{"formula": "clean Si(001)-2×1", "case": "reaction SiH2Br2(g) → SiH2Br* + Br* (dissociative adsorption; the two halves go to the two atoms of one dimer) at whichever two nearby dimer atoms give the lowest path (bare Si and bare Si), 2.36 nm² cell", "xc": "HSE06-D3(BJ)//r2SCAN+rVV10", "remark": "not checked against measurements", "adsorption energy before reaction (negative if bound) [eV]": -0.86}
{"formula": "reaction Co(acac)3* → Co(CH3C(O)CHC(CH2)O)(acac)2* + H* on Co/Si-terminated CoSi(100) precovered with 20.5 Co per nm²", "case": "1.56 nm² cell, acac: acetylacetonate", "xc": "optB88-vdW//rev-vdW-DF2", "remark": "the same calculation in rev-vdW-DF2 missed its lab check on clean surfaces' barriers", "activation barrier from the adsorbed reactant [eV]": 0.12, "energy of the transition state relative to the gas-phase reactant [eV]": -2.69, "energy of the transition state less that on the clean surface, both relative to the gas [eV]": -1.19}
{"formula": "SnCu3(0 1 0) surface", "sg": "Pmmn", "case": "D0a structure, axes b < c < a, 17.1 Å slab, relaxed in the 1×1 cell, cut between atomic planes 2.14 Å apart, with Cu and Sn outermost on both sides, for the Cu atom 0.33 Å below the outermost atom", "xc": "DFT-r2SCAN", "outward displacement from the bulk site [Å]": -0.06, "lateral displacement from the bulk site [Å]": 0.03, "Bader charge [e]": -0.06, "shortest Cu-Cu distance [Å]": 2.559}
{"formula": "bare Pd(111)", "case": "C atom (bonded to H, 2 C and Ru, and to Pd of the surface) of intact adsorbed Ru(EtCp)2, coverage 0.95 per nm²", "xc": "r2SCAN ΔSCF on r2SCAN+rVV10 geometries", "remark": "its lab check passed, but had no case like this; partly dissociated, with a bond stretched by over 18%", "core-level C 1s binding energy (from the Fermi level, calibrated to one measured line) [eV]": 284.34}
{"formula": "In3AlAs4", "sg": "P-43m", "case": "Gd on In's site, an ordered alloy", "xc": "r2SCAN+rVV10 with HSE06 band edges", "only stable charge [e]": 0.00}
{"formula": "amorphous oxide of In and Ga in the atomic ratio 1:5", "case": "Ga atom (bonded to 6 O at 1.89 to 2.17 Å), defect-free, quenched sample 3", "xc": "DFT-r2SCAN", "remark": "such values missed their lab check; a learned potential made the glass", "quadrupole coupling C_Q of ⁷¹Ga [MHz]": -17.4, "field-gradient asymmetry η": 0.46}
{"formula": "Ni(CH2CHCH2)2(ads) → Ni(CH2CHCH2)(ads) + CH2CHCH2(ads) on the Si-terminated (111) surface of NiSi2 at a CH3 precoverage of 5.2 nm⁻²", "case": "1.15 nm² cell", "xc": "r2SCAN+rVV10//rev-vdW-DF2", "remark": "the same calculation in rev-vdW-DF2 missed its lab check on clean surfaces' barriers; the barrier may be too high, as the path starts above the reactants' lowest state; the saddle has no imaginary mode on a rigid slab", "activation barrier from the adsorbed reactant [eV]": 0.46, "energy of the transition state relative to the gas-phase reactant [eV]": -1.44, "energy of the transition state less that on the clean surface, both relative to the gas [eV]": 1.58}
{"formula": "clean (111) surface of Cu2O", "case": "C atom (in C4H10Ga; bonded to 3 H and C; one of 2 alike) of reacted GaEt3 (split into C4H10Ga (on O) and C2H5CuO (with CuO from the slab, with no bond to the surface)), coverage 0.81 per nm²", "xc": "PBEsol ΔSCF on r2SCAN+rVV10 geometries", "remark": "its lab check passed, but had no case like this; another termination may be more stable; the surface is metastable, as it has a lower form; includes a rearrangement of the slab; other products may be lower", "core-level C 1s binding energy (from the vacuum level of the adsorbate-free surface, calibrated to one measured line) [eV]": 289.48}
{"formula": "a-In–Ga–Zn–O with cation ratio In:Ga:Zn = 2:1:1", "case": "In atom (bonded to 6 O at 2.12 to 2.34 Å), defect-free, quenched sample 8", "xc": "HSE06 on r2SCAN geometries", "remark": "such values missed their lab check, which had only other elements; a learned potential made the glass", "quadrupole coupling C_Q of ¹¹⁵In [MHz]": 213}
{"formula": "TMS-functionalized amorphous SiO2 with 2.1 O-TMS groups/nm² and 2.1 OH groups/nm²", "case": "etch step (*O)3Si(OSi(CH3)3) + H2O(g) → (*O)3Si(OH) + Si(CH3)3(OH)(g) (H2O replacing OSi(CH3)3), at the Si that starts bonded to O at 1.59, O at 1.61, O at 1.65 and O at 1.65 Å, whose 1.59 Å bond breaks, 1.45 nm² cell", "xc": "r2SCAN+rVV10", "remark": "one patch of a glass that a learned potential made; one site of one small amorphous model", "highest occupied level of the slab (before the step, relative to vacuum) [eV]": -7.00, "lowest unoccupied level of the slab (before the step, relative to vacuum) [eV]": -1.40, "change in the cell's outward dipole (at the transition state, from the surface before the step) [e Å]": 0.12}
{"formula": "single Re atom on freestanding 1H-WS2 monolayer with two adjacent S column vacancies (four S atoms missing)", "xc": "RPBE on r2SCAN+rVV10 geometries", "remark": "the same calculation in r2SCAN+rVV10 missed its lab check; at its deepest site the atom has taken the place of one W, which it pushed off", "binding energy (at its deepest site, against the free atom, positive if bound) [eV]": 4.17, "energy relative to an adatom on the pristine sheet (at its deepest site) [eV]": -3.73}
{"formula": "P on Nb's site in amorphous Ni60Nb40", "case": "mean over sites", "xc": "RPBE on r2SCAN geometries", "remark": "not checked against measurements; a learned potential made the glass; only 2 sites gave a value", "substitution energy (against bulk P and bulk Nb) [eV]": -0.37}
{"formula": "Ge(100)-(2×1) with 0.5 ML SH and 0.5 ML H (one of each on every dimer, SH all on one side of the row)", "case": "band of the antisymmetric C-H stretch of CH3 bonded to N (the higher in wavenumber of 2 such; 3 modes per cell) at the reacting site after the step S-H* + Hf(NMe2)4 → S-Hf(NMe2)3* + HNMe2, 1.3 nm² cell", "xc": "rev-vdW-DF2", "remark": "the product may have lower forms", "mean length of the stretching bonds [Å]": 1.101}
{"formula": "zinc-blende GaAs", "sg": "F-43m", "case": "Se on As's site next to a vacancy of As, net spin 0 μB at charge +2 and 1 μB at charge +1", "xc": "HISS", "remark": "one charge is never the lowest (negative U); the pair isn't bound at some charges; such values missed their lab check", "vertical emission energy if radiative (electron capture at charge +2) [eV]": 0.29, "vertical photoionization energy (electron release from charge +1) [eV]": 1.44, "vertical emission energy if radiative (hole capture at charge +1) [eV]": 0.28, "vertical photoionization energy (hole release from charge +2) [eV]": 1.43}
{"formula": "amorphous oxide of Ga and Zn in the atomic ratio 2:1", "case": "O atom (neighbours Ga at 1.90 Å (which has 4 O), Ga at 1.94 Å (4 O), Zn at 2.00 Å (4 O); 1.95 Å from the defect) at an O vacancy (charge +2; the missing O was bonded to 2 Ga and 1 Zn; nearest metals Zn at 1.8 Å, Ga at 2.1 Å, Ga at 2.6 Å, Zn at 3.0 Å and Ga at 3.3 Å)", "xc": "HSE06 ΔSCF on r2SCAN geometries", "remark": "not checked against measurements; a learned potential made the glass; without the cell's charged background, about 0.2 eV higher per unit of positive charge", "core-level O 1s binding-energy shift (relative to its element's mean in the defect-free film) [eV]": 0.87}
{"formula": "Mg migration in bulk Al", "xc": "DFT-r2SCAN", "remark": "this method missed its lab check", "energy of the substitutional Mg above the most stable state of Mg there [eV]": 0.00, "energy of the pair of substitutional Mg and a vacancy on Al sites above the most stable state of Mg there [eV]": 0.72}